According to r2SCAN, Mg₃Au₂Zn₂P₄ (#164) has a reflectance at 450 nm of 43 %, a reflectance at 550 nm of 40 %, a reflectance at 633 nm of 40 % and a reflectance at 650 nm of 39 %.

At the r2SCAN level, Ga₂Hf₅N₃ (#166) shows a reflectance at 450 nm of 56 %, a reflectance at 550 nm of 60 %, a reflectance at 633 nm of 55 % and a reflectance at 650 nm of 55 %.

At the r2SCAN level, LaNiPdSnSb (#129) shows a reflectance at 450 nm of 39 %, a reflectance at 550 nm of 45 %, a reflectance at 633 nm of 51 % and a reflectance at 650 nm of 52 %.

At the r2SCAN level, SrIr2SiAs (I4mm) shows a reflectance at 450 nm of 39 %, a reflectance at 550 nm of 44 %, a reflectance at 633 nm of 50 % and a reflectance at 650 nm of 51 %.